DFT results

At the r²SCAN level, Mn3Pt5 (Cmmm) shows a volume of 14.8 Å³ per atom.
According to r2SCAN+U, V2Si4O11 (P-1, No. 2) has a free path beyond which half of the heat is carried at 300 K by the Boltzmann equation in r2SCAN+U of 30.3 nm and a share of the heat-carrying phonons' scattering that is by four-phonon collisions at 300 K by the Boltzmann equation in r2SCAN+U of 14.0 %.
At the r²SCAN level, Sr7HfN6 (Pbcn, No. 60) shows an energy of formation of -0.96 eV per atom.
At the the Boltzmann equation for a metal (r2SCAN, scaled by Ziman's formula, with PBEsol's spin-orbit correction) level, Pt3Ag4 (C2/m, No. 12) shows a phonon-limited resistivity at 77 K by Ziman's formula in r2SCAN, with any correction for spin-orbit coupling of 1.78 μΩ cm.